Calculated properties

r2SCAN run on NiPdGe2 (100) surface in Pmn2_1, film thickness 3.5 Å finished: density of states within about 0.2 eV of the Fermi level = 0.603 states/eV per atom